At the PBEsol on rescaled r2SCAN geometries level, a free-standing wire, 1.83 nm across and running along [110], of AlRu (space group Pm-3m) (wire stoichiometry Al42Ru42, 84 atoms in the 1D unit cell) (remark: functionals differ widely on its moments) shows a largest local magnetic moment on any atom of 0.58 Bohr magnetons, a lowest site magnetic moment (largest moment taken as positive) of -0.58 Bohr magnetons and a net total of the atom-resolved magnetic moments (84-atom cell) of 0.00 Bohr magnetons. According to DFT-r2SCAN, a freestanding 1.16-nm-thick (0001)-oriented thin film of Ti (space group P63/mmc) (number of atomic layers N = 5) (remark: magnetic here, unlike the bulk, perhaps spuriously; functionals differ widely on its moments) has a largest local magnetic moment on any atom of 0.88 Bohr magnetons, a lowest site magnetic moment (largest moment taken as positive) of -0.88 Bohr magnetons and a net total of the atom-resolved magnetic moments (5-atom cell) of 0.00 Bohr magnetons. According to DFT-PBEsol, cleavage on the (11-20) plane of Co (space group P63/mmc) (cut between atomic planes 1.23 Å apart) has a maximum atomic moment m_max at a rigid cleavage opening of 1.05 Å of 1.87 Bohr magnetons, a maximum atomic moment m_max at a rigid cleavage opening of 1.4 Å of 1.90 Bohr magnetons, a maximum atomic moment m_max at a rigid cleavage opening of 1.9 Å of 1.93 Bohr magnetons, a maximum atomic moment m_max at a rigid cleavage opening of 2.6 Å of 1.94 Bohr magnetons, a maximum atomic moment m_max at a rigid cleavage opening of 3.6 Å of 1.93 Bohr magnetons and a maximum atomic moment m_max in the large-separation limit of rigid cleavage of 1.92 Bohr magnetons. According to RPBE on rescaled r2SCAN geometries, a free-standing wire, 0.63 nm across and running along [111], of AlNb3 (space group Pm-3n) (wire stoichiometry Al4Nb12, 16 atoms in the 1D unit cell) (remark: partly reconstructed from the ideal cut; functionals differ widely on its moments; its moments gain little, and may vanish with more k-points) has a largest local magnetic moment on any atom of 0.00 Bohr magnetons.